DFT results

Task: estimate the r²SCAN result for a carbon–vacancy defect pair (CSi–VN) in β-N₄Si₃ (charge 0, Cs symmetry).
Answer: mean distance from C to 3 N neighbours (for the defect's C) 1.466 Å and net spin moment 1 μB